Crystal & Symmetry & System & Theory & Remark & Result \\
\hline
CaGeO$_{3}$ & I4$_{1}$/a, No. 88 & calcium monovacancy, on the 16f position with (x, y, z) = (0.12, 0.0, 0.25) & r2SCAN with HSE06 band edges & further charges may be stable & ε(2+/1+) − E$_{v}$ 0.56 eV; E$_{c}$ − ε(2+/1+) 4.01 eV; ε(1+/0) − E$_{v}$ 0.94 eV; E$_{c}$ − ε(1+/0) 3.64 eV; ε(1−/2−) − E$_{v}$ 2.10 eV; E$_{c}$ − ε(1−/2−) 2.48 eV \\
V$_{2}$SrO$_{6}$ & C2/m, No. 12 & fluorine-on-oxygen substitution, crystallographic site 4i, (x, y, z) = (0.32, 0, 0.85) & r2SCAN with HSE06 band edges & The perfect crystal gains by a distortion that a defect or a carrier set off in another calculation, so it is probably unstable at 0 K, and these numbers are for the undistorted form & ε(1+/0) − E$_{v}$ 2.48 eV; E$_{c}$ − ε(1+/0) 1.52 eV \\
orthorhombic Mo$_{3}$Al$_{2}$O$_{12}$ & - & aluminum self-interstitial & HSE06 & - & ε(3+/2+) − E$_{v}$ 1.96 eV; E$_{c}$ − ε(3+/2+) 3.33 eV \\
zinc-blende InP & - & complex of a beryllium-on-indium substitution and an oxygen-on-phosphorus substitution & r2SCAN & - & ε(2+/0) − E$_{v}$ -0.11 eV \\
corundum-type In$_{2}$O$_{3}$ & R-3c, No. 167 & hydrogen interstitial & HSE06 & - & ε(1+/0) − E$_{v}$ 2.72 eV; E$_{c}$ − ε(1+/0) 0.02 eV \\
corundum (Al$_{2}$O$_{3}$) & - & complex of a chlorine-on-oxygen substitution and an aluminum monovacancy & HSE06 & Cl_O–v_Al(+2) can rearrange into a lower defect; Cl_O–v_Al can rearrange into a lower defect & ε(2+/1+) − E$_{v}$ 0.95 eV; E$_{c}$ − ε(2+/1+) 7.16 eV \\
La$_{2}$Si$_{2}$O$_{7}$ & P1, No. 1 & iron-on-lanthanum substitution, 1a site at (0.06, 0.53, 0.48) & HSE06 & - & ε(1+/0) − E$_{v}$ 0.77 eV; E$_{c}$ − ε(1+/0) 5.39 eV; ε(0/1−) − E$_{v}$ 2.33 eV; E$_{c}$ − ε(0/1−) 3.83 eV; ε(1−/2−) − E$_{v}$ 5.56 eV; E$_{c}$ − ε(1−/2−) 0.61 eV \\
Sm2O2(CN2) & P-3m1 & interstitial H & HSE06 & 4f levels left out & ε(1+/1−) − E$_{v}$ 2.88 eV; E$_{c}$ − ε(1+/1−) 2.17 eV \\
SbOF$_{3}$ & P-1, No. 2 & hydrogen interstitial & HSE06 & - & ε(1+/1−) − E$_{v}$ 3.65 eV; E$_{c}$ − ε(1+/1−) 1.25 eV \\
PdSe2O5 & C2/c & interstitial Li & r2SCAN+rVV10 with HSE06 band edges & further charges may be stable & ε(1+/0) − E$_{v}$ 1.94 eV; E$_{c}$ − ε(1+/0) 0.92 eV \\
BaBi2B4O10 & P21/c & interstitial H & r2SCAN with HSE06 band edges & - & ε(1+/1−) − E$_{v}$ 3.12 eV; E$_{c}$ − ε(1+/1−) 1.58 eV \\
wolframite-type MgWO4 & P2/c & interstitial Mg & r2SCAN with HSE06 band edges & further charges may be stable & ε(2+/1+) − E$_{v}$ 3.91 eV; E$_{c}$ − ε(2+/1+) 0.94 eV; ε(1+/0) − E$_{v}$ 4.05 eV; E$_{c}$ − ε(1+/0) 0.79 eV \\
Sr$_{6}$YAlB$_{6}$O$_{18}$ & R-3, No. 148 & lithium-on-strontium substitution & HSE06 & further charges may be stable & ε(0/1−) − E$_{v}$ 0.89 eV; E$_{c}$ − ε(0/1−) 5.94 eV \\
SnSe$_{2}$O$_{6}$ & P2$_{1}$/c, No. 14 & oxygen monovacancy, reduced coordinates (0.28, 0.16, 0.2), position 4e & r2SCAN with HSE06 band edges & - & ε(1−/2−) − E$_{v}$ 3.97 eV; E$_{c}$ − ε(1−/2−) 0.98 eV \\
1T-SnS$_{2}$ & - & aluminum-on-tin substitution & r2SCAN+rVV10 with HSE06 band edges & - & ε(0/1−) − E$_{v}$ 0.70 eV; E$_{c}$ − ε(0/1−) 1.61 eV \\
Zr$_{3}$Sr$_{2}$O$_{8}$ & C2/m, No. 12 & zirconium self-interstitial & HSE06 & - & ε(4+/3+) − E$_{v}$ 3.92 eV; E$_{c}$ − ε(4+/3+) 1.59 eV; ε(1+/0) − E$_{v}$ 4.86 eV; E$_{c}$ − ε(1+/0) 0.64 eV; ε(0/1−) − E$_{v}$ 5.20 eV; E$_{c}$ − ε(0/1−) 0.30 eV \\
4H-SiC & P63mc & F on C's site next to Mg on Si's site & HSE06 & at or just beyond a band edge in HSE06 & ε(2+/1+) − E$_{v}$ 0.00 eV; E$_{c}$ − ε(2+/1+) 3.14 eV \\
CdSc2Se4 & Fd-3m & Mg on Sc's site & r2SCAN+rVV10 with HSE06 band edges & - & ε(0/1−) − E$_{v}$ 0.04 eV; E$_{c}$ − ε(0/1−) 1.31 eV \\
ordered Hf$_{0.5}$Ti$_{0.5}$O$_{2}$ & P2/c, No. 13 & titanium self-interstitial & r2SCAN with HSE06 band edges & further charges may be stable & ε(4+/3+) − E$_{v}$ 3.25 eV; E$_{c}$ − ε(4+/3+) 1.58 eV; ε(3+/2+) − E$_{v}$ 3.54 eV; E$_{c}$ − ε(3+/2+) 1.29 eV; ε(2+/1+) − E$_{v}$ 3.77 eV; E$_{c}$ − ε(2+/1+) 1.06 eV \\
α-TeO2 & P41212 & interstitial H & HSE06 & - & ε(1+/1−) − E$_{v}$ 2.97 eV; E$_{c}$ − ε(1+/1−) 1.18 eV \\
orthorhombic W$_{3}$Y$_{2}$O$_{12}$ & Pbcn, No. 60 & chlorine-on-oxygen substitution, 8d site (0.16, 0.14, 0.21) & HSE06 & - & ε(1+/0) − E$_{v}$ 4.15 eV; E$_{c}$ − ε(1+/0) 2.01 eV; ε(0/1−) − E$_{v}$ 5.37 eV; E$_{c}$ − ε(0/1−) 0.78 eV \\
Ag2CdSiSe2S2 & C2 & Li on Cd's site & HSE06 & - & ε(0/1−) − E$_{v}$ 0.15 eV; E$_{c}$ − ε(0/1−) 1.57 eV \\
ε-Bi2O3 & Pccn & interstitial H & r2SCAN with HSE06 band edges & - & ε(1+/1−) − E$_{v}$ 2.73 eV; E$_{c}$ − ε(1+/1−) 0.54 eV \\
ordered CdSe$_{0.5}$S$_{0.5}$ & P3m1, No. 156 & sulfur-on-cadmium antisite defect, Wyck. 1b, frac. coords. 1/3 2/3 0.48 & HSE06 & - & ε(1−/2−) − E$_{v}$ 1.54 eV; E$_{c}$ − ε(1−/2−) 0.19 eV \\
wurtzite AlN & P6$_{3}$mc, No. 186 & complex of a calcium-on-aluminum substitution and the hydrogen interstitial & HSE06 & - & ε(1+/0) − E$_{v}$ 0.49 eV; E$_{c}$ − ε(1+/0) 5.11 eV; ε(0/2−) − E$_{v}$ 4.17 eV; E$_{c}$ − ε(0/2−) 1.43 eV \\
Bi$_{2}$S$_{6}$O$_{21}$ & P-1, No. 2 & fluorine-on-oxygen substitution, crystallographic site 2i, (x, y, z) = (0.26, 0.72, 0.44) & HSE06 & - & ε(1+/1−) − E$_{v}$ 3.05 eV; E$_{c}$ − ε(1+/1−) 2.95 eV \\
beta-Ga$_{2}$O$_{3}$ & C2/m, No. 12 & complex of an aluminum-on-gallium substitution and a titanium-on-gallium substitution & r2SCAN & - & ε(1+/0) − E$_{v}$ 2.97 eV \\
Na2Ca3Si6O16 & P-1 & P on Si's site, site 2i at 0.29 0.92 0.65 & r2SCAN with HSE06 band edges & - & ε(1+/1−) − E$_{v}$ 4.98 eV; E$_{c}$ − ε(1+/1−) 1.11 eV \\
YAM (Al$_{2}$Y$_{4}$O$_{9}$) & - & nitrogen-on-oxygen substitution, reduced coordinates (0.11, 0.74, 0.54), position 4e & r2SCAN with HSE06 band edges & - & ε(0/1−) − E$_{v}$ 2.47 eV; E$_{c}$ − ε(0/1−) 3.66 eV \\
monoclinic HfO$_{2}$ & P2$_{1}$/c, No. 14 & complex of a niobium-on-hafnium substitution and the nitrogen interstitial & PBE0 & Nb_Hf–N_i(-2) can rearrange into a lower defect; Nb_Hf–N_i can rearrange into a lower defect & ε(0/2−) − E$_{v}$ 3.80 eV \\
InAsS$_{3}$ & Cmc2$_{1}$, No. 36 & tin-on-indium substitution & HSE06 & - & ε(1+/1−) − E$_{v}$ 0.96 eV; E$_{c}$ − ε(1+/1−) 0.53 eV \\
2H-ScCuO$_{2}$ & - & nitrogen-on-oxygen substitution & HSE06 & further charges may be stable & ε(0/1−) − E$_{v}$ 0.67 eV; E$_{c}$ − ε(0/1−) 2.99 eV \\